Simulation summary

[HSE] NaLi3Cu4S4 (space group C2/m): mean separation ⟨d⟩ between sodium and its 12 closest neighbors = 2.973 Å, mean separation ⟨d⟩ between lithium and its 12 closest neighbors = 2.841 Å